Simulation summary

A Zn atom (neighbours O at 1.84, 1.90 and 1.93 Å; H at 1.74 Å; nearest metal Ga at 2.91 Å; 1.74 Å from the defect) at interstitial H (charge 0; as H on metal; nearest metals Zn at 1.7 Å, In at 2.6 Å, In at 2.8 Å, In at 3.0 Å and Ga at 3.2 Å) in InGaZnO4 (amorphous, low density, 4.75 g/cm³) was studied in DFT-r2SCAN (remark: a learned potential made the glass; the structure isn't a minimum in HSE06; this form is never the stable one in HSE06), where its spin-up minus spin-down s-electron count in the atomic PAW sphere equals -0.012 electrons, its atomic p spin population (PAW sphere) equals 0.022 electrons and its on-site d spin population (PAW sphere) equals 0.076 electrons.